monolayer HfS2 on a polar monolayer of CuGaP2Se6 (√3×√3 on 1×1 cells, rotated by 30°, the polar layer strained to fit, the polar layer's dipole towards HfS2, which lies on its side with the Cu) was studied in HSE06 on r²SCAN+rVV10 geometries (remark: not checked against measurements), where its valence band edge with respect to the vacuum above, at Γ of the supercell's folded zone equals -6.031 eV, its VBM weight on layer 1 from the bottom equals 100 %, its VBM weight on layer 2 from the bottom equals 0.00 %, its CBM relative to the vacuum level above, at M of the folded supercell Brillouin zone equals -4.935 eV, its fraction of the CBM state localized on layer 1 from the bottom equals 1 % and its fraction of the CBM state localized on layer 2 from the bottom equals 99 %. Within r²SCAN+rVV10, a parallel bilayer of GaSe-type AlS in AbbA BccB stacking (stacking written from the bottom layer up, anion sites capitalized) (remark: not checked against measurements) is found to have a valence band edge E_v relative to the upper vacuum level (at fractional position 0.27 along the line from Γ to K) of -6.215 eV, a VBM weight on layer 1 from the bottom of 51 %, a VBM weight on layer 2 from the bottom of 49 %, a conduction band edge at M with respect to the vacuum level above the slab of -4.098 eV, a fraction of the CBM state localized on layer 1 from the bottom of 39 % and a fraction of the CBM state localized on layer 2 from the bottom of 61 %. Within rev-vdW-DF2 with spin-orbit coupling, single-layer HfS2 stacked on polar single-layer CuInP2Se6 ((√3×√3)R30° on (1×1), polar layer strained to fit, with HfS2 on its Cu-bearing face and its dipole pointing toward that face) (remark: not checked against measurements; rough, as the gap is nearly or fully closed) is found to have a valence band edge with respect to the vacuum above, at Γ of the supercell's folded zone of -5.413 eV, a VBM weight on layer 1 from the bottom of 100 %, a VBM weight on layer 2 from the bottom of 0.00 %, a CBM relative to the vacuum level above, at M of the folded supercell Brillouin zone of -5.350 eV, a fraction of the CBM state localized on layer 1 from the bottom of 2 % and a fraction of the CBM state localized on layer 2 from the bottom of 98 %. a bilayer of BiTeCl (Cl-Bi-Te from the bottom) on BiTeCl (Te-Bi-Cl from the bottom) in AbC AbC stacking (stacking written from the bottom layer up, anion sites capitalized) was studied in optB86b-vdW (remark: not checked against measurements), where its absolute VBM position (referenced to the vacuum above) equals -5.942 eV and its vacuum-aligned CBM (top-side vacuum reference) equals -4.200 eV. Within PBEsol, single-layer α-In2Se3-structured GaInSe3 with atomic planes Se/Ga/Se/In/Se from the bottom up (relaxed from a polar seed structure with metal-anion tetrahedra below and octahedra above) (remark: not checked against measurements) is found to have an absolute VBM position (referenced to the vacuum above) of -6.151 eV and a vacuum-aligned CBM (top-side vacuum reference) of -5.724 eV. Within LDA, a bilayer of GaSe-type Ga2SSe (S-Ga-Ga-Se from the bottom) on GaS in AbbA CaaC stacking (stacking listed bottom to top, anions in uppercase, layers strained to a common in-plane lattice constant) (remark: not checked against measurements) is found to have an absolute VBM position (referenced to the vacuum above) of -5.786 eV and a vacuum-aligned CBM (top-side vacuum reference) of -3.879 eV. monolayer AgBiP2S6 in the CuInP2S6 structure (P up, relaxed from a polar starting geometry) was studied in LDA (remark: not checked against measurements), where its absolute VBM position (referenced to the vacuum above) equals -6.159 eV and its vacuum-aligned CBM (top-side vacuum reference) equals -4.177 eV. monolayer GaSe-type AlS on a polar monolayer of α-In2Se3-type Ga2S3 (1×1 on 1×1 cells, the polar layer strained to fit, the polar layer's dipole away from GaSe-type AlS, which lies on its sixfold side) was studied in rev-vdW-DF2 (remark: not checked against measurements), where its absolute VBM position (referenced to the vacuum above) equals -6.338 eV and its vacuum-aligned CBM (top-side vacuum reference) equals -5.096 eV.